Simulation summary

1. platinum cobalt nickel boride PtCo2NiB4 (Pm): MACE-MPA-0 (machine-learned potential) formation energy -0.17 eV per atom
2. Co-V compound CoV2 (Fm-3m): optB88-vdW formation energy 0.30 eV per atom
3. AlGe2O6Ta (P4/mmm): rSCAN formation energy -2.14 eV per atom
4. Sn4SSeTe6 (Pm): DFT (PBE) (remark: doubtful: it includes the strain energy of another functional's geometry) formation energy -0.08 eV per atom